First-principles data

Q: What does r2SCAN on HSE06 geometries give for a substitutional Zn impurity at the Al site adjacent to a substitutional Be impurity at the Al site in wurtzite aluminium nitride (charge -1, spin 1/2, about Cs symmetry, nucleus: N with 4 Al at 1.88 to 1.90 Å, 2.92 Å from the atom with the most spin, mean of 2 alike)?
A: The quadrupole coupling eQVzz/h of ¹⁴N is 0.14 MHz and the net spin on the atom (in its Voronoi cell) is 0.032 electrons.